| formula | system | theory | remark | shift of the onset of the O K-edge absorption (relative to the same atom without the defect) [eV] | shift of the centroid of the O K-edge absorption (relative to the same atom without the defect) [eV] |
|---|---|---|---|---|---|
| amorphous 2:1:3 indium-gallium-zinc oxide | O atom (neighbours Zn at 1.85 Å (which has 3 O), Zn at 1.93 Å (4 O), In at 2.07 Å (5 O); 3.37 Å from the defect) at an O vacancy (charge +2; the missing O was bonded to 1 Ga and 3 Zn; nearest metals Zn at 2.3 Å, Zn at 2.4 Å, Zn at 2.6 Å, Ga at 3.0 Å and Zn at 3.4 Å) | LAK with a full core hole on r2SCAN geometries | such values missed their lab check; a learned potential made the glass | 0.04 | 0.04 |
| amorphous InGaZnO4 of low density (5.53 g/cm³) | O atom (of a hydroxyl; neighbours Ga at 1.92 Å (which has 5 O), Zn at 2.09 Å (4 O), Zn at 2.13 Å (4 O); H at 0.979 Å; 0.98 Å from the defect) at interstitial H (charge +1; as a hydroxyl; nearest metals Zn at 2.4 Å, Zn at 2.4 Å, Zn at 2.4 Å, Ga at 2.4 Å and In at 2.7 Å) | r2SCAN with a full core hole | such values missed their lab check; a learned potential made the glass | 1.70 | 0.73 |